Simulation summary

formula	symmetry	case	theory	remark	work function φ [eV]
NbTiO4(100) slab	#119	7.9 Å film	WC	-	3.78
NiTe2	-	thin (10-10)-oriented layer, about 10 Å thick, with I for the outermost Te	DFT-PBEsol	-	4.81
Hf2CSi	Imm2	(100) surface, 9.3 Å film	rev-vdW-DF2	-	4.10
CoB(001) slab	#62	3.9 Å film	DFT-PBEsol	-	5.35
Fe6Mn(001) slab	#12	11.3 Å film	DFT-PBE	doubtful	4.18
L12 FeNi3(111) slab	-	4.1 Å film	vdW-DF-cx	-	4.96
Co2C(001) slab	#58	7.1 Å film	RPBE	-	4.45
ZrS	-	thin (110)-oriented layer, about 8 Å thick, with P for the outermost S	DFT-PBEsol	-	3.86